Compound & Symmetry & Case & Theory & Remark & Result & lab value \\
\hline
MgZnO2 & Cm & Sn substituting for Zn (site 2 of 3), 1 in 6 & PBEsol & - & lattice constant a 17.13 Å; lattice constant b 3.278 Å; lattice constant c 5.259 Å; mean distance from the doped site to its 4 nearest neighbours 2.227 Å; change in volume per atom 3.988 % & - \\
HfO$_8$Ti$_3$ & Immm & - & PBEsol & - & lattice constant a 6.028 Å; lattice constant b 6.552 Å; lattice constant c 6.603 Å & - \\
corundum-type diindium trioxide & - & - & LDA & - & lattice constant a 5.452 Å; lattice constant c 14.34 Å; density 7.495 g/cm³; mean distance to the nearest neighbour 2.105 Å; shortest distance between two atoms 2.105 Å & a = 5.49, c = 14.52 Å (corundum type), density 7.3115 g/cm³ (α, corundum) \\
O$_5$RuW & Amm2 & nitrogen substitutional on oxygen (N$_{O}$) (next to 2 W), 10% N doping & PBEsol & - & lattice constant a 3.716 Å; lattice constant b 3.887 Å; lattice constant c 12.41 Å; mean distance from the doped site to its 2 nearest neighbours 1.847 Å; change in volume per atom -0.073 % & - \\
AsBrTa & R3m & - & PBE+D3(BJ) & - & lattice constant a 3.444 Å; lattice constant c 18.91 Å; density 8.615 g/cm³; mean distance to the nearest neighbour 2.603 Å; mean spacing of the layers 6.302 Å & - \\
Mg2Zn2S3Se & P3m1 & Br substituting for Se, under +1.6% of biaxial strain in the (0001) plane (on the ordered crystal's own axes), 1 in 4 & PBEsol & - & lattice constant a 4.007 Å; lattice constant c 12.84 Å; mean distance from the doped site to its 4 nearest neighbours 2.669 Å; change in volume per atom 1.068 % & - \\
PtPd & - & (100) film, about 9 Å thick ({111} on the underlying cubic axes) & PBE & - & lattice constant a 2.790 Å; lattice constant b 4.847 Å; mean distance to the nearest neighbour 2.762 Å; height between the outermost atoms 6.911 Å & - \\
O$_4$VW & P$\bar{6}$m2 & phosphorus substitutional on oxygen (P$_{O}$) (next to 3 W), site fraction 1/16 & PBE+D3(BJ) & - & lattice constant a 2.818 Å; lattice constant c 9.916 Å; mean distance from the doped site to its 3 nearest neighbours 2.399 Å; change in volume per atom 3.297 % & - \\
O$_6$Si$_2$Ti & C222 & gallium substitutional on titanium (Ga$_{Ti}$), site fraction 1/4 & PBE & - & lattice constant a 5.174 Å; lattice constant b 9.484 Å; lattice constant c 5.853 Å; mean distance from the doped site to its 4 nearest neighbours 1.832 Å; change in volume per atom -0.218 % & - \\
CdGeSe$_2$ & R3m & - & rev-vdW-DF2 & - & lattice constant a 4.083 Å; lattice constant c 23.31 Å; density 5.077 g/cm³; mean distance to the nearest neighbour 2.608 Å; mean spacing of the layers 7.769 Å & - \\
Si4GeC & Pm & Sb substituting for Si (site 7 of 8), 1 in 24 & PBEsol & - & lattice constant a 7.516 Å; lattice constant b 3.171 Å; lattice constant c 8.551 Å; mean distance from the doped site to its nearest neighbour 2.250 Å; change in volume per atom 1.173 % & - \\
HfO$_8$Ti$_2$W & Pmm2 & bismuth substitutional on titanium (Bi$_{Ti}$) (site 1 of 2), site fraction 1/4 & PBEsol & - & lattice constant a 3.981 Å; lattice constant b 6.649 Å; lattice constant c 8.213 Å; mean distance from the doped site to its 5 nearest neighbours 2.249 Å; change in volume per atom 4.884 % & - \\
Mo$_3$S$_8$W & Pmm2 & chromium substitutional on molybdenum (Cr$_{Mo}$) (site 3 of 3), 8.33% Cr doping & PBE+D3(BJ) & doubtful & lattice constant a 3.144 Å; lattice constant b 12.09 Å; lattice constant c 5.445 Å; mean distance from the doped site to its 6 nearest neighbours 2.313 Å; change in volume per atom -0.562 % & - \\
MgCd2ZnTe4 & I-4 & - & PBEsol & - & lattice constant a 6.368 Å; lattice constant c 12.76 Å & - \\
As$_2$CaMg$_2$ & P$\bar{3}$m1 & - & PBE & - & lattice constant a 4.378 Å; lattice constant c 7.146 Å & a = 4.34, c = 7.13 Å (Al2CaSi2 type, X-ray diffraction) \\
In$_4$S$_2$SeTe & - & 2D form & PBE & - & lattice constant a 4.083 Å; lattice constant b 7.029 Å; height between the outermost atoms 5.651 Å & - \\